Calculated properties

With mBEEF, we obtain for Ag2Rh2Pt5 [Imm2] an enthalpy of formation of 0.1 eV/atom.